formula, space group, case, method, "E − E(P-3m1 order, 33% unlike pairs) [meV atom⁻¹]"
trigonal LaIn2N3, "P-3m1, #164", "33% unlike-species pairs, P3m1 ordering", r²SCAN+SOC, 2.525